First-principles data

Compound; Symmetry; System; Method; Remark; Result
amorphous gallium zinc oxide with an atomic Ga:Zn ratio of 2:1; -; "Ga atom (with a share of the trapped electrons; neighbours O at 1.88, 1.99, 2.09 and 2.12 Å; nearest metal Ga at 2.52 Å; 2.5 Å from the defect) at interstitial H (charge -1; as a hydroxyl; nearest metals Ga at 2.4 Å, Ga at 2.5 Å, Ga at 2.6 Å, Ga at 2.8 Å and Zn at 3.0 Å)"; HSE06 ΔSCF on r2SCAN geometries; "not checked against measurements; a learned potential made the glass; metals trap two of the electrons; includes a lasting rearrangement of the glass; without the cell's charged background, about 0.2 eV higher per unit of positive charge"; ΔBE(Ga 2p) relative to the Ga mean in the defect-free film -0.35 eV
amorphous SiO2 on amorphous InGaZnO4; -; "Ga atom (bonded to 4 O at 1.80 to 1.88 Å; bonded to the added O; 2.9 Å into the amorphous InGaZnO4 from the interface) at interstitial O (charge 0; 1.7 Å into the amorphous InGaZnO4 from the interface) in a stack"; PBEsol ΔSCF on HSE06 geometries; "atoms' shifts narrowly missed their lab check; one small model of the interface"; "Ga 2p CLS vs. the same atom with the defect absent -0.05 eV; initial-state Ga 2p binding energy shift relative to the same atom in the defect-free structure -0.06 eV; final-state component of the Ga 2p CLS vs. the same atom in the defect-free cell 0.01 eV"
fully strained Al0.25Ga0.75N epilayer on GaN(0001); -; "Ga atom (bonded to 3 N at 1.86 to 1.87 Å; 2.4 Å from the defect's centre; 4.3 Å into the GaN from the interface at the N face (000-1) of GaN) at an N vacancy (charge +3; 3.6 Å into the GaN from the interface at the N face (000-1) of GaN) in a stack"; r2SCAN ΔSCF on HSE06 geometries; "atoms' shifts narrowly missed their lab check; one small model of the interface; the alloy is an ordered stand-in"; Ga 2p CLS vs. the same atom with the defect absent 1.78 eV
amorphous multicomponent oxide with In, Ga and Zn cations in a mole ratio of 1:4:1; -; "Ga atom (neighbours O at 1.94, 1.95, 1.99, 2.13 and 2.14 Å; H at 1.66 Å; nearest metal Zn at 2.63 Å; 1.66 Å from the defect) at an O vacancy holding two H (charge 0; as two H on metals; the missing O was bonded to 3 Ga and 1 Zn; nearest metals Ga at 1.7 Å, Ga at 2.0 Å, Ga at 2.4 Å, Zn at 2.7 Å and Ga at 3.5 Å)"; HSE06 ΔSCF on r2SCAN geometries; "not checked against measurements; a learned potential made the glass"; ΔBE(Ga 2p) relative to the Ga mean in the defect-free film -0.45 eV
amorphous multicomponent oxide with In, Ga and Zn cations in a mole ratio of 1:2:1; -; "Ga atom (neighbours O at 1.87, 1.88, 2.12 and 2.16 Å; H at 1.59 Å; nearest metal Zn at 3.00 Å; 1.59 Å from the defect) at an O vacancy holding one H (charge +1; as H on metal; the missing O was bonded to 1 In and 2 Ga; nearest metals Ga at 1.8 Å, In at 2.3 Å, Zn at 2.8 Å, Zn at 2.8 Å and Zn at 3.1 Å)"; LAK ΔSCF on r2SCAN geometries; "not checked against measurements; a learned potential made the glass; without the cell's charged background, about 0.2 eV higher per unit of positive charge"; ΔBE(Ga 2p) relative to the Ga mean in the defect-free film 0.00 eV
amorphous gallium zinc oxide with an atomic Ga:Zn ratio of 1:1; -; "Ga atom (with a share of the trapped electrons; neighbours O at 1.85, 1.86 and 2.13 Å; nearest metal Ga at 2.41 Å; 2.76 Å from the defect) at interstitial H (charge -1; as a hydroxyl; nearest metals Zn at 2.2 Å, Zn at 2.5 Å, Ga at 2.7 Å, Ga at 2.8 Å and Ga at 3.0 Å)"; HSE06 ΔSCF on r2SCAN geometries; "not checked against measurements; a learned potential made the glass; metals trap two of the electrons; without the cell's charged background, about 0.2 eV higher per unit of positive charge"; ΔBE(Ga 2p) relative to the Ga mean in the defect-free film -0.77 eV
amorphous indium gallium oxide with an atomic In:Ga ratio of 1:5; -; "Ga atom (neighbours O at 1.82, 1.84 and 1.87 Å; H at 1.58 Å; nearest metal Ga at 3.02 Å; 1.58 Å from the defect) at an O vacancy holding one H (charge +1; as H on metal; the missing O was bonded to 3 Ga; nearest metals Ga at 1.5 Å, Ga at 1.9 Å, Ga at 3.4 Å, Ga at 3.6 Å and Ga at 3.6 Å)"; r2SCAN ΔSCF; "not checked against measurements; a learned potential made the glass; includes a lasting rearrangement of the glass; without the cell's charged background, about 0.2 eV higher per unit of positive charge"; ΔBE(Ga 2p) relative to the Ga mean in the defect-free film 0.29 eV
amorphous indium gallium oxide with an atomic In:Ga ratio of 1:1; -; "metal with a share of the trapped electrons at interstitial H (charge -1; with two electrons trapped on metals)"; r2SCAN ΔSCF; "not checked against measurements; a learned potential made the glass; without the cell's charged background, about 0.2 eV higher per unit of positive charge; some sites may ionize in a larger cell; most sites include a lasting rearrangement of the glass; most sites are probably less stable than at charge +1"; "Ga 2p XPS binding-energy shift from the element's average in the defect-free film (mean over 11 Ga-occupied sites) -0.60 eV; Ga 2p BE shift vs. the defect-free film's Ga mean (lowest of 11 Ga sites) -1.21 eV; ΔBE(Ga 2p) relative to the Ga mean in the defect-free film (max of 11 Ga sites) -0.18 eV"
amorphous multicomponent oxide with In, Ga and Zn cations in a mole ratio of 1:1:2; -; "Ga atom (with a share of the trapped electrons; neighbours O at 1.84, 1.90 and 2.03 Å; nearest metal Zn at 2.56 Å; 1.59 Å from the defect) at an O vacancy (charge 0; the missing O was bonded to 2 In, 1 Ga and 1 Zn; nearest metals Ga at 1.6 Å, In at 1.9 Å, Zn at 2.3 Å, In at 2.7 Å and Ga at 3.0 Å)"; LAK ΔSCF on r2SCAN geometries; "not checked against measurements; a learned potential made the glass; includes a lasting rearrangement of the glass"; ΔBE(Ga 2p) relative to the Ga mean in the defect-free film -0.50 eV
zinc-blende gallium monoarsenide; -; Ca on the Ga site, charge -1, atom: Ga with 4 As at 2.40 to 2.47 Å, 4.1 Å from the defect; r2SCAN ΔSCF; "such values missed their lab check, which had only other elements; one k-point can split like atoms by about 0.3 eV"; "Ga 2p XPS chemical shift relative to the defect-free host -0.26 eV; Ga 2p initial-state CLS vs. defect-free bulk -0.26 eV; final-state contribution to the Ga 2p core-level shift relative to the perfect crystal 0.00 eV"
amorphous multicomponent oxide with In, Ga and Zn cations in a mole ratio of 1:1:4; -; "Ga atom (with a share of the trapped electrons; neighbours O at 1.89, 1.92 and 1.92 Å; nearest metal Zn at 2.57 Å; 1.57 Å from the defect) at an O vacancy (charge 0; the missing O was bonded to 1 In, 1 Ga and 2 Zn; nearest metals Ga at 1.6 Å, Zn at 1.7 Å, In at 2.1 Å, Zn at 2.6 Å and Ga at 3.3 Å)"; r2SCAN ΔSCF; "not checked against measurements; a learned potential made the glass"; ΔBE(Ga 2p) relative to the Ga mean in the defect-free film -0.37 eV
Ga2O3 with an amorphous structure; -; "Ga atom (with a share of the trapped electrons; neighbours O at 1.81, 1.85, 1.87 and 1.94 Å; nearest metal Ga at 2.77 Å; 3.61 Å from the defect) at an O vacancy (charge 0; the missing O was bonded to 3 Ga; nearest metals Ga at 2.1 Å, Ga at 2.1 Å, Ga at 2.3 Å, Ga at 3.0 Å and Ga at 3.2 Å)"; HSE06 ΔSCF on r2SCAN geometries; "not checked against measurements; a learned potential made the glass"; ΔBE(Ga 2p) relative to the Ga mean in the defect-free film -0.64 eV
amorphous gallium zinc oxide with an atomic Ga:Zn ratio of 1:2; -; "Ga atom (neighbours O at 1.80, 1.83, 1.84 and 1.88 Å; nearest metal Ga at 3.05 Å), pristine structure from quench run 3"; HSE06 ΔSCF on r2SCAN geometries; "not checked against measurements; a learned potential made the glass"; ΔBE(Ga 2p) relative to the Ga mean in the defect-free film 0.33 eV
amorphous multicomponent oxide with In, Ga and Zn cations in a mole ratio of 2:1:2; -; "Ga atom (neighbours O at 1.89, 1.92, 1.92 and 1.98 Å; H at 1.75 Å; nearest metal Ga at 2.98 Å; 1.75 Å from the defect) at interstitial H (charge -1; as H on metal; nearest metals Ga at 1.7 Å, In at 1.8 Å, Zn at 3.0 Å, In at 3.0 Å and Zn at 3.1 Å)"; LAK ΔSCF on r2SCAN geometries; "not checked against measurements; a learned potential made the glass; usually not the lowest form at this charge; includes a lasting rearrangement of the glass; without the cell's charged background, about 0.2 eV higher per unit of positive charge"; ΔBE(Ga 2p) relative to the Ga mean in the defect-free film 0.02 eV
bixbyite In2O3; Ia-3; Ga on In's site next to Ti on In's site, charge +1, on the In site with 6 O at 2.13 to 2.23 Å, atom: Ga with 5 O at 1.97 to 2.06 Å, part of the defect; HSE06 ΔSCF on r2SCAN geometries; such values missed their lab check, which had only other elements; Ga 2p binding energy minus that of gallium substituting for indium in charge state 0 0.55 eV
amorphous In-Ga-Zn oxide (In:Ga:Zn = 1:3:2); -; "Ga atom (neighbours O at 1.83, 1.84, 1.85 and 1.85 Å; nearest metal Zn at 2.90 Å; 2.33 Å from the defect) at an O vacancy (charge +2; the missing O was bonded to 1 In, 2 Ga and 1 Zn; nearest metals In at 2.0 Å, Ga at 2.3 Å, Zn at 2.4 Å, Ga at 2.4 Å and In at 2.7 Å)"; LAK ΔSCF on r2SCAN geometries; "not checked against measurements; a learned potential made the glass; includes a lasting rearrangement of the glass; without the cell's charged background, about 0.2 eV higher per unit of positive charge"; ΔBE(Ga 2p) relative to the Ga mean in the defect-free film 0.18 eV